Calculated properties

DFT (r2SCAN) gives iron replacing palladium in cubic Al2Pd (space group Fm-3m) (1 of 16 replaced) (remark: doubtful) a ΔE_sub of 2.45 eV. DFT (r2SCAN) gives hafnium replacing tantalum (site 1 of 2) in orthorhombic Mo13Ta3 (space group Amm2) (1 of 6 replaced) a ΔE_sub of 0.33 eV.